Compound & Symmetry & System & Theory & Remark & Ionization potential [eV] \\
\hline
CaGeO$_6$Se & P312 & (11$\bar{2}$0) surface plane, 9.8 Å thick layer & HSE06 hybrid DFT & - & 8.36 \\
As$_2$O$_3$ & - & $\mathrm{Ge_{As}}$ center (site 2 of 2) in a sheet, 1 out of 8 & WC & - & 5.47 \\
InNSr & P4/nmm & (100) surface plane, 7.7 Å thick layer & r2SCAN meta-GGA & - & 3.10 \\
CLi$_2$N$_2$ & I4/mmm & (100) surface plane, 3.7 Å thick layer & LAK & - & 5.12 \\
BiBr$_6$Rh & C2 & isolated sheet, 3-layer & r²SCAN+D3(BJ) & - & 6.51 \\
Ag3AsSe4 & Pmn21 & (100) surface, 15.9 Å film & HSE06 hybrid DFT & - & 5.41 \\
IrSbTe & P2$_1$3 & (001) surface plane, 12.8 Å thick layer & vdW-DF-cx & - & 4.96 \\
AuBaS$_3$Sc & P2$_1$/m & (010) surface plane, 9.8 Å thick layer & DFT-LDA & - & 5.17 \\
CdO$_3$Sr$_2$ & P$\bar{3}$m1 & (10$\bar{1}$0) surface plane, 12.3 Å thick layer & MS-B86bl & - & 3.69 \\
Al$_3$As$_2$InP$_2$ & R3m & (11$\bar{2}$0) surface plane, 10.0 Å thick layer & DFT (PBEsol) & - & 5.41 \\
PbSe$_5$Sr$_4$ & I4/m & (100) surface plane, 19.6 Å thick layer & DFT (PBEsol) & - & 4.33 \\
ordered In$_{0.4}$Al$_{0.6}$P & R3m & (11$\bar{2}$0) surface plane, 6.0 Å thick layer & r2SCAN meta-GGA & - & 5.73 \\
Ag$_2$Cl$_3$Rb & - & (010) surface slab, thickness: approx. 8 Å, indexing: ordered cell & SCAN+rVV10 & - & 5.80 \\
Cd$_2$Hg$_2$SSe$_3$ & P3m1 & (11$\bar{2}$0) surface plane, 8.6 Å thick layer & DFT-LDA & - & 5.96 \\
WMoSSe3 & P21/m & sheet, 1 layer & r²SCAN+D3(BJ)-ATM & doubtful & 5.73 \\
FNSr$_2$ & Fd$\bar{3}$m & (001) surface plane, 10.6 Å thick layer & r2SCAN meta-GGA & - & 2.50 \\